Computed values

Within r2SCAN+rVV10 shifted to the HSE06 gap, the silver sulfide AgS₂ (space group C2/m, #12) is found to have a direct contribution to the absorption coefficient at 589 nm of 45 per μm.
K₂Sb₂TeS₃ (space group P1, #1) was studied in r2SCAN+rVV10 shifted to the HSE06 gap, where its direct contribution to the absorption coefficient at 589 nm equals 15 per μm and its ideal solar cell efficiency for a 0.5 μm thick absorber with direct absorption only equals 23.4 %.
Within r2SCAN shifted to the HSE06 gap + spin-orbit coupling, Zr₂AtCl₅ (space group Amm2, #38) is found to have a direct contribution to the absorption coefficient at 589 nm of 15 per μm.
Within r2SCAN shifted to the HSE06 gap, KIr(PO₄)₂ (space group C2/m, #12) is found to have a direct contribution to the absorption coefficient at 589 nm of 39 per μm.
Within r2SCAN shifted to the HSE06 gap, Ba₂MnS₃F₂ (space group Pnma, #62) is found to have a direct contribution to the absorption coefficient at 589 nm of 12 per μm.
Within r2SCAN+rVV10 shifted to the HSE06 gap, the francium rhodium oxide Fr₂RhO₃ (space group Cmcm, #63) is found to have a direct contribution to the absorption coefficient at 589 nm of 13 per μm.
Within r2SCAN shifted to the HSE06 gap, the yttrium rhenium oxide Y₃Re₂O₁₀ (space group C2/m, #12) is found to have a direct contribution to the absorption coefficient at 589 nm of 14 per μm.
the potassium copper uranium telluride KCuUTe₃ (space group Cmcm, #63) was studied in r2SCAN+rVV10 shifted to the HSE06 gap, where its direct contribution to the absorption coefficient at 589 nm equals 6.8 per μm.
Within r2SCAN+U shifted to the HSE06 gap, CaWBO₅ (space group C2/c, #15) is found to have a direct contribution to the absorption coefficient at 589 nm of 21 per μm.
Ag5Al2F12 (space group C2/m) was studied in r2SCAN shifted to the HSE06 gap, where its direct contribution to the absorption coefficient at 589 nm equals 23 per μm.
RbPtH₂Cl₈ (space group P-1, #2) was studied in r2SCAN+rVV10 shifted to the HSE06 gap, where its direct contribution to the absorption coefficient at 589 nm equals 13 per μm.
K2NaScBi2 (space group Ibam) was studied in r2SCAN+rVV10 shifted to the HSE06 gap, where its direct contribution to the absorption coefficient at 589 nm equals 9.6 per μm.